reaction Ru(CH2CHCHCH2)(PhEt)* → Ru(cyclo[C(CHCH3)CHCHCHCHCH])(CH2CHCHCH2)* + H* on Ru(0001) precovered with 3.8 NH per nm², 1.59 nm² cell, PhEt: ethylbenzene by rev-vdW-DF2 => C-H distance in the transition state (breaking bond) 1.44 Å, magnitude of the transition state's imaginary frequency (rigid slab) 798 cm-1, net Bader charge on the adsorbate in the transition state -0.49 e, zero-point correction to the forward barrier -0.12 eV
step in which adsorbed CCCHCHCC and adsorbed O react to give adsorbed CCCHCCC and adsorbed OH on Mo(321) by rev-vdW-DF2 (remark: a much lower path may exist) => C-H distance in the transition state (breaking bond) 1.45 Å, H-O distance in the transition state (forming bond) 1.22 Å, magnitude of the transition state's imaginary frequency (rigid slab) 1398 cm-1, net Bader charge on the adsorbate in the transition state -3.87 e, zero-point correction to the forward barrier -0.17 eV
acac* + O* → CH3C(O)CHC(CH2)O* + OH* on the Rh(111) surface, acac: acetylacetonate by rev-vdW-DF2 => C-H distance in the transition state (breaking bond) 1.43 Å, H-O distance in the transition state (forming bond) 1.35 Å, magnitude of the transition state's imaginary frequency (rigid slab) 1505 cm-1, net Bader charge on the adsorbate in the transition state -1.21 e, zero-point correction to the forward barrier -0.17 eV
CH2CH(O)CHCH* → CH2CH(O)CHC* + H* on Ir(111) by rev-vdW-DF2 => C-H distance in the transition state (breaking bond) 1.43 Å, magnitude of the transition state's imaginary frequency (rigid slab) 684 cm-1, net Bader charge on the adsorbate in the transition state -0.75 e, zero-point correction to the forward barrier -0.11 eV
the reaction CH3CHCH2* → CH3CHCH* + H* on Si-terminated NbSi2(10-12) by rev-vdW-DF2 => C-H distance in the transition state (breaking bond) 1.82 Å, magnitude of the transition state's imaginary frequency (rigid slab) 841 cm-1, net Bader charge on the adsorbate in the transition state -1.55 e, zero-point correction to the forward barrier -0.15 eV